| formula | space group | system | theory | remark | result |
|---|---|---|---|---|---|
| HfGeO4 | Cmmm | - | DFT-PBEsol | doubtful: two programs disagree under PBEsol | refractive index at 193 nm 2.279 |
| CsGeBr3 | P4/mmm | - | DFT-PBEsol | - | refractive index at 193 nm 2.018; extinction coefficient at 193 nm 0.647 |
| Hf2Rh2Zn | Immm | - | DFT (r2SCAN) | - | refractive index at 193 nm 1.729; extinction coefficient at 193 nm 2.366 |
| TiSnO3 | R-3c | - | DFT (r2SCAN) | doubtful: two programs disagree under PBEsol | refractive index at 193 nm 1.972; extinction coefficient at 193 nm 2.252 |
| ordered Ga0.8Al0.2P | I-4m2 | - | DFT (r2SCAN) | doubtful | refractive index at 193 nm 1.618 |
| V3W5 | Cmmm | - | DFT-PBEsol | - | refractive index at 193 nm 0.993 |
| In2Au3Pd3 | Pmmm | under uniaxial strain of -1.5% in the [001] direction | DFT-PBEsol | doubtful: two programs disagree under PBEsol | refractive index at 193 nm 1.527 |
| MgZnSiAl2 | I4mm | uniaxial ε_[110] = +3%, ε_⊥ = 0 | DFT (r2SCAN) | doubtful | refractive index at 193 nm 0.351 |
| BeMg2Te3 | Cmc21 | - | hybrid DFT (HSE06) | doubtful | refractive index at 193 nm 1.864 |
| In6PSb5 | Pmmm | - | DFT (r2SCAN) | - | refractive index at 193 nm 0.394 |
| HfCdF6 | P4/mmm | - | DFT-PBEsol | - | refractive index at 193 nm 1.681; extinction coefficient at 193 nm 0.245 |
| PbZn2Au | P4/mmm | - | DFT (r2SCAN) | doubtful: two programs disagree under PBEsol | refractive index at 193 nm 0.704 |
| GaInCu2Pd4 | I4/mmm | - | DFT-PBEsol | doubtful: two programs disagree under PBEsol | refractive index at 193 nm 1.355 |
| Mg4IrPtAl2 | P-6m2 | at 6 GPa | DFT-PBEsol | doubtful: two programs disagree under PBEsol | refractive index at 193 nm 1.337 |
| In3B3PSb5 | Pmm2 | - | DFT-PBEsol | doubtful | refractive index at 193 nm 0.608 |
| Na2TeF6 | P-31m | P-31m ordering, 33% unlike pairs | DFT-PBEsol | doubtful: two programs disagree under PBEsol | refractive index at 193 nm 1.391 |
| Pt3NiSi8 | Pm-3m | - | DFT (r2SCAN) | doubtful: two programs disagree under PBEsol | refractive index at 193 nm 2.080 |
| Pd9InSn2 | P4/mmm | - | DFT-PBEsol | doubtful: two programs disagree under PBEsol | refractive index at 193 nm 1.496 |
| YAu2SnAl | P4/nmm | - | DFT (r2SCAN) | doubtful: two programs disagree under PBEsol | refractive index at 193 nm 1.059 |
| Ni2GeO4 | Fd-3m | P = 7.5 GPa | DFT (r2SCAN) | doubtful: two programs disagree under PBEsol | refractive index at 193 nm 1.813 |
| CsAgF4 | P4/mmm | - | DFT (r2SCAN) | - | refractive index at 193 nm 1.299; extinction coefficient at 193 nm 0.074 |